Crystal & Space group & Theory & Largest lasting magnetic moment of any d shell in the paramagnetic regime [μB] & max. instantaneous d moment [μB] \\
\hline
tetragonal Lu-Cr-Al compound LuCr$_{4}$Al$_{8}$ & I4/mmm & PBEsol+DMFT & 0.699 & 2.119 \\